Q: What does ωB97X-D3(BJ) give for gaseous MnCp(C2Me2)(CO)⁺ (doublet, cation of: (2-butyne)(carbonyl)(cyclopentadienyl)manganese) (remark: a ground state's spin is unsure)?
A: The shortest distance from the central manganese atom to a ligand carbon atom is 1.854 Å, the center-to-ligand d_max(Mn–C) is 2.157 Å, the C-Mn-C2Me2 angle is 99 degrees, the C–Mn–Cg angle (Cg = Cp ring centroid) is 119 degrees and the C2Me2-Mn-Cp angle is 142 degrees.